## Cs4Au3 in R-3m
vdW-DF-cx results
crystallographic density D_x: 5.02 g/cm^3
signed distance to the hull of all other phases (positive above): 82 meV per atom
total density of states (TDOS) at E_F: 0.31 per eV per atom